Simulation summary

With r2SCAN+rVV10, we obtain for a surface Ru atom (bonded to 9 Ru, and to O and C of the adsorbate; level with the adsorbate-free surface's top heavy atom; one of 2 alike) beside reacted tricarbonyl(1,3-cyclohexadiene)ruthenium (split into C8H8O2Ru (on Ru) and CO (on Ru)) on adsorbate-free Ru (0001) facet (adsorbed at a surface density of 0.99 × 10¹⁴ per cm²) (remark: other products may be lower) a minimum Ru–Ru bond length of 2.57 Å, a Ru-Ru bond length (max) of 2.76 Å, an interatomic distance of the Ru-O bond (substrate to adsorbate) of 2.22 Å and an interatomic distance of the Ru-C bond (substrate to adsorbate) of 2.37 Å.